DFT results

formula & space group & case & method & remark & result & lab value \\
\hline
TaBSe & R-3m, no. 166 & two-dimensional crystal, 1 layer & rVV10 & - & D(E) averaged from about 0.2 eV below to about 0.2 eV above E$_F$ 0.225 states/eV per atom & - \\
KCrS2 & R3m & Ti substituting for Cr, 1 in 7 & DFT (r2SCAN) & - & cell parameter a 3.646 Å; c lattice constant 21.55 Å; avg. dopant–NN distance (6 neighbors) 2.508 Å; relative change in volume per atom 0.909 % & - \\
Al$_6$PAs$_3$Sb$_2$ & Pm, no. 6 & neutral $\mathrm{V_{As}}$ defect (site 2 of 3), 24-atom cell & TASK & - & calculated electronic gap between occupied and empty levels 0.000 eV & - \\
BeTl$_2$GeTe$_4$ & I-42m, no. 121 & - & DFT (LDA) & - & calculated largest energy gap near the Fermi level 0.316 eV; calculated electronic gap between occupied and empty levels 0.316 eV & - \\
Hf$_3$Cu$_4$Si$_4$ & C2/m, no. 12 & $\mathrm{As_{Si}}$ defect (3-fold site), 1 in 12 & HSE12s & - & D(E) averaged from about 0.4 eV below to about 0.4 eV above E$_F$ 0.323 states/eV per atom & - \\
ordered HfS$_{0.2}$Se$_{1.8}$ & Cm, no. 8 & two-dimensional crystal, 2 layers & HSEsol & - & ionisation energy 6.18 eV & - \\
SrInP & P3m1 & Zn substituting for In, 1 in 9 & DFT (r2SCAN) & doubtful & substitution energy 0.63 eV & - \\
Ti$_3$Sn & Pm-3m, no. 221 & - & hybrid DFT (HSE06) & - & D(E) averaged from about 0.4 eV below to about 0.4 eV above E$_F$ 0.911 states/eV per atom & - \\
IrNi$_2$Ge & P4/mmm, no. 123 & $\mathrm{Ru_{Ir}}$ defect, 1 in 8 & DFT (r2SCAN) & - & D(E) averaged from about 0.4 eV below to about 0.4 eV above E$_F$ 0.825 states/eV per atom & - \\
CoIn5 & I4/mcm & (100) surface, 3.5 Å film & WC & doubtful: the smearing may have much effect on the result & total magnetic moment per atom 0.03 μ_B/atom & - \\
BaLaFeO$_4$ & I4mm, no. 107 & neutral $\mathrm{Ba_{i}}$ defect, 35-atom cell & DFT (r2SCAN) & - & D(E) averaged from about 0.4 eV below to about 0.4 eV above E$_F$ 0.190 states/eV per atom; spin polarisation near the Fermi level -64.22 %; total spin moment m$_s$ of the cell 21.42 μB; highest spin moment of any atom 3.646 μB & - \\
Y$_5$PtAu$_4$ & P4/mmm, no. 123 & (110)-oriented surface, 5.0 Å film & DFT (r2SCAN) & - & WF 3.28 eV & - \\
scheelite CaWO$_4$ & - & - & DD-RSH-CAM & - & calculated largest energy gap near the Fermi level 7.597 eV; calculated electronic gap between occupied and empty levels 7.597 eV & - \\
Ba$_3$AuAg$_3$ & C2/m, no. 12 & (001)-oriented surface, 15.9 Å film & DFT (r2SCAN) & - & surface formation energy 0.48 J/m² & - \\
Ir$_2$PdNi & R-3m, no. 166 & (11-20)-oriented surface, 8.1 Å film & SOGGA & doubtful: it includes the strain energy of another functional's geometry & surface formation energy 2.94 J/m² & - \\
NbVSi & Pnma, no. 62 & (001)-oriented surface, 11.8 Å film & hybrid DFT (HSE06) & - & D(E) averaged from about 0.2 eV below to about 0.2 eV above E$_F$ 0.408 states/eV per atom & - \\
ZrS$_2$Br$_2$ & P-1, no. 2 & two-dimensional crystal, 2 layers & HSE06+D3(BJ) & - & electron affinity (EA) 4.32 eV & - \\
Mg$_3$In$_2$Ga & - & film, in (010) orientation,, about 14 Å thick ({110} on the underlying tetragonal axes), with Pb for the outermost Ga & hybrid DFT (HSE06) & - & calculated electronic band gap 0.00 eV & - \\
CsMgBi & P4/nmm, no. 129 & - & hybrid DFT (HSE06) & - & calculated electronic band gap 1.14 eV & - \\
La$_3$FeAu & C2/m, no. 12 & - & MACE-MPA-0 (machine-learned potential) & - & arithmetic mean of the Voigt and Reuss shear moduli 9.51 GPa; polycrystalline Young's modulus (Hill) 24.40 GPa; Poisson's ratio ν$_H$ in the Hill approximation 0.283; polycrystalline longitudinal sound velocity 2.010 km/s; transverse sound velocity v$_t$ of the polycrystalline aggregate 1.106 km/s; Debye characteristic temperature from elastic data 120.0 K & - \\
Mg$_2$ZnS$_2$Se & Cmc2$_1$, no. 36 & $\mathrm{Cu_{Zn}}$ defect, 1 in 8 & SevenNet-l3i5+D3(BJ) (machine-learned potential) & - & substitution energy 1.42 eV & - \\
W2B3 & Imm2 & (100) surface, 6.1 Å film & DFT (r2SCAN) & - & D(E) averaged from about 0.2 eV below to about 0.2 eV above E$_F$ 0.266 states/eV per atom & - \\
Zr2BN & Cmcm & (001) surface, 6.4 Å film & r²SCAN+SOC & doubtful: it includes the strain energy of another functional's geometry & surface formation energy 2.57 J/m² & - \\
Pt$_2$Pd$_9$Ag & P4/mmm, no. 123 & - & DFT (r2SCAN) & - & D(E) averaged from about 0.4 eV below to about 0.4 eV above E$_F$ 1.469 states/eV per atom & - \\
Chevrel-phase Mo$_3$Te$_4$ & - & - & vdW-DF3-opt2 & - & calculated largest energy gap near the Fermi level 0.750 eV; calculated electronic gap between occupied and empty levels 0.023 eV & band gap 0 eV (hR15, a metal, no gap) \\
Na$_4$UO$_5$ & I4/m, no. 87 & (001)-oriented surface, 6.9 Å film & HISS+SOC & doubtful: it includes the strain energy of another functional's geometry & surface formation energy 0.56 J/m² & - \\
MnCo$_2$Ni$_5$ & Fmm2, no. 42 & - & WC & - & D(E) averaged from about 0.4 eV below to about 0.4 eV above E$_F$ 1.111 states/eV per atom; spin polarisation near the Fermi level -53.87 %; highest spin moment of any atom 3.291 μB & - \\
LaScNi$_2$Ga$_2$ & P-3m1, no. 164 & (11-20)-oriented surface, 8.5 Å film & hybrid DFT (HSE06) & - & D(E) averaged from about 0.2 eV below to about 0.2 eV above E$_F$ 0.694 states/eV per atom & - \\
SrLaAgSTe$_2$ & Cmcm, no. 63 & (010)-oriented surface, 14.4 Å film & hybrid DFT (HSE06) & - & calculated electronic band gap 1.77 eV & - \\
VZrCN & R-3m, no. 166 & (11-20)-oriented surface, 6.2 Å film & hybrid DFT (HSE06) & - & calculated electronic band gap 0.00 eV & - \\
Ga$_6$NP$_3$As$_2$ & Pm, no. 6 & - & GFN1-xTB (tight binding) & - & volume 21.3 A^3/atom & - \\
ordered GaTe$_{0.25}$Se$_{0.25}$S$_{0.5}$ & Pm, no. 6 & two-dimensional crystal, 1 layer & HISS & - & calculated electronic band gap 2.60 eV & - \\